Calculated properties

A Na-for-Ta substitution in 1T-tantalum(IV) sulfide [P-3m1] (25% Na) was studied in r2SCAN+rVV10, where its lattice constant a equals 3.549 Å, its lattice constant c equals 5.729 Å, its mean distance from the doped site to its 6 nearest neighbours equals 2.609 Å and its change in volume per atom equals 7.018 %.

The neutral Si vacancy (next to 3 Hf, 5 Si and 2 Ti) in Ge1 Hf2 Si7 Ti2 [C2] (24-atom cell, from the pure elements) was studied in r2SCAN meta-GGA, where its formation energy equals 2.3 eV.